ωB97M-V//r²SCAN+rVV10 run on amorphous SiO2 surface bearing 4.1 OH groups per nm², reaction O-H* + Mo(NtBu)2(NMe2)2 → O-Mo(NtBu)2(NMe2)* + HNMe2 (Mo(NtBu)2(NMe2)2 = bis(tert-butylimido)bis(dimethylamido)molybdenum) at a full inhibitor layer of (dimethylamino)trimethylsilane (bound by SiMe3(NMe2) + H* → SiC3H9* + C2H7N; 2.8 per nm²), less one molecule per cell,, 1.45 nm² cell (remark: not checked against measurements; one patch of a glass that a learned potential made; the slab has a lower form) finished: transition-state energy (relative to the separated reactants) = -0.79 eV, activation barrier (from the adsorbed state) = 0.07 eV, reaction energy (from the separated reactants to the adsorbed products) = -1.50 eV, reaction energy (from the separated reactants to the separated products) = -0.94 eV
transition-state theory on HSE06-D3(BJ)//r²SCAN+rVV10 run on amorphous TiO2 surface bearing 4.1 OH groups per nm², reaction O-H* + MoO2Br2 → O-MoOBr2(OH)*, 1.46 nm² cell, gas at 10 Pa (remark: r2SCAN+rVV10 missed its lab check on sticking probabilities; a higher saddle may lie on the way; an unconfirmed saddle; from a constrained structure, not a true saddle; one patch of a glass that a learned potential made; the product can fall back, so it assumes a further step that takes 1 s; with estimated vibrations) finished: log10 of the net rate per site in s⁻¹, ignoring competing reactions (150 °C) = 1.6, log10 of the net rate per site in s⁻¹, ignoring competing reactions (250 °C) = -1.2, log10 of the net rate per site in s⁻¹, ignoring competing reactions (350 °C) = -3.3, log10 of the net rate per site in s⁻¹, ignoring competing reactions (450 °C) = -4.9
hybrid DFT (HSE06) run on interstitial C near the interface of SiO2 with the ±c faces of 4H-SiC, 6.8 Å into the 4H-SiC from interface 1, the Si face, (0001), of 4H-SiC against SiO2, bonded to 1 C + 2 Si at charge +2, bonded to 1 C + 3 Si at charge -2 (remark: one site in one model; this method missed its lab check; includes rebonding) finished: vertical level above valence band of 4H-SiC (charge -1 to -2) = 3.79 eV, relaxation energy after the vertical transition (charge -1 to -2) = 1.03 eV, vertical level above valence band of 4H-SiC (charge -2 to -1) = 2.18 eV, relaxation energy after the vertical transition (charge -2 to -1) = 0.58 eV, mass-weighted displacement ΔQ between the charge states (-1/-2) = 11.2 amu^½ Å
r²SCAN+rVV10 run on a free-standing (001) film of 6 cation layers cut from θ (C2/m) Al2O3, indexed on a 11.8 × 2.9 × 5.6 Å cell, 2×1 cell, with 3 HF taken up on each face per 34 Å² cell (remark: not checked against measurements) finished: mean bond length in cation layer 1 (counted from the surface, mean of both faces) = 1.825 Å, mean bond length in cation layer 2 (counted from the surface, mean of both faces) = 1.850 Å, mean bond length in cation layer 3 (counted from the surface, mean of both faces) = 1.850 Å
HSE06 ΔSCF on r²SCAN+rVV10 geometries run on amorphous HfO2 bearing 6.7 OH groups per square nanometer, surface Hf atom (bonded to 6 O, and to N of the adsorbate; 1.4 Å below the adsorbate-free surface's top heavy atom) beside intact adsorbed Hf(NMe2)4, coverage 0.84 per nm² (remark: its lab check passed, but had no case like this; one small patch, and a learned potential made the glass; its calibration, in a metal, may not carry over; at best metastable, as a reacted form is lower; a bond of the surface opens; less sure for a transition metal in a compound) finished: core-level Hf 4f7/2 binding energy (from the vacuum level of the adsorbate-free surface, calibrated to one measured line) = 21.14 eV
ωB97M-V//ωB97X-D3(BJ) run on gaseous CH3CNCH(CH3)2 (remark: not checked against measurements) finished: adiabatic electron affinity = 0.70 eV
r²SCAN on r²SCAN+rVV10 geometries run on bare Ru(0001), W atom (bonded to 6 C, and to 2 Ru of the surface) of intact adsorbed W(CO)6, coverage 0.99 per nm² (remark: at best metastable, as a reacted form is lower) finished: Bader charge of W (ground state) = 1.49 e, Bader charge of W (with the core hole, counting its charge) = 1.14 e, adsorbate's gain of Bader electrons with the core hole (which overstates the charge transfer) = 0.99
CCSD(T)//ωB97X-D3(BJ) run on dissociative electron attachment to gas-phase SiOI yielding SiI⁻ + O (remark: not checked against measurements) finished: thermochemical threshold energy at 0 K = 4.09 eV
ωB97M-V/SMD//B3LYP-D4 run on cleavage of the Si–O bond by aqueous H2PO4⁻ in the SiF3-OSi(OH)3 cluster model of SiO2, 3 further explicit waters, etchant at 1 mol/L, associative path (remark: this method missed its lab check) finished: Gibbs energy of the reactant complex relative to the separated reactants (25 °C) = -5.6 kJ/mol, Gibbs energy of the first intermediate relative to the separated reactants (adduct, 25 °C) = -30.6 kJ/mol, Gibbs energy of the second transition state relative to the separated reactants (Si-O forms, 25 °C) = -6.7 kJ/mol, Gibbs energy of the second intermediate relative to the separated reactants (adduct, 25 °C) = -19.0 kJ/mol, Gibbs energy of the third intermediate relative to the separated reactants (adduct, 25 °C) = -9.1 kJ/mol, Gibbs energy of the fourth transition state relative to the separated reactants (H transfer, 25 °C) = 3.3 kJ/mol
r²SCAN+rVV10 run on Si(110) surface with all other surface sites capped by H, reaction SiHCl(g) → SiHCl* (addition to dangling bonds; the Si atom bridges the two sites) at two bonded surface atoms (bare Ge and bare Ge), 1.25 nm² cell finished: zero-point correction to the reaction energy (from the separated reactants to the product) = 0.12 eV
B2GP-PLYP-D3(BJ)//ωB97X-D3(BJ) run on the gas-phase dissociation NbO(OMe)3 → Nb(OMe)3 + O (remark: not checked against measurements) finished: bond dissociation energy at 0 K = 7.83 eV
DFT (r2SCAN) run on amorphous InGaZnO4 (a-InGaZnO4), H atom (of a hydroxyl; nearest O at 0.998 and 1.64 Å; its O has Zn at 1.91 Å (which has 3 O), In at 2.11 Å (6 O), Zn at 2.40 Å (5 O)) at interstitial H (charge -1; as a hydroxyl; nearest metals Zn at 2.2 Å, Zn at 2.4 Å, In at 2.8 Å, Ga at 2.9 Å and Zn at 3.1 Å) (remark: such values missed their lab check, which had only other elements; a learned potential made the glass; metals trap two of the electrons, and in HSE06 such forms are almost never as stable as charge +1; includes a lasting rearrangement of the glass) finished: quadrupole coupling C_Q of ²H = 0.198 MHz, field-gradient asymmetry η = 0.09
rev-vdW-DF2 on r²SCAN+rVV10 geometries run on amorphous SiO_x (x = 1.75) in a supercell of composition Si40O70, reaction Si-Si + HF → Si-F + H-Si of one molecule with one Si-Si bond, at one 2.29 Å bond picked for a low transition state, with the attacked Si bonded to 3 O and 1 Si, and the leaving Si to 3 O and 1 Si at angles of 100°, 109° and 120° to the bond (remark: barely checked against measurements; the glass is a bond-switching model; other bonds change too; probably about 0.2 eV too low, to judge by coupled cluster on molecules) finished: transition-state energy (relative to the free gas and the empty glass) = 1.26 eV, activation barrier (from the molecule's lowest state beside the bond) = 0.99 eV
RPBE//rev-vdW-DF2 run on H_ad on Co(0001) (remark: the same calculation in rev-vdW-DF2 missed its lab check) finished: formation energy (against H2(g)) = -0.40 eV
HSE06 on r²SCAN+rVV10 geometries run on the 180° domain wall on (100) in polar orthorhombic (Pca21) ZrO2, with the tetragonal pattern kept and the polar layers shifted by half a cell, at -2% biaxial strain across the polar axis (remark: not checked against measurements; the cell's two walls may interact) finished: wall energy = 379.8 mJ/m²
DFT (r2SCAN) run on amorphous oxide with a metal composition of In:Ga:Zn = 1:1:2, 18 Ga atoms, defect-free, quenched sample 5 (remark: such values missed their lab check; a learned potential made the glass) finished: mean size of the quadrupole coupling C_Q of ⁷¹Ga (over all) = 13.4 MHz, mean size of the quadrupole coupling C_Q of ⁷¹Ga (over the 17 bonded to 4 O) = 13.0 MHz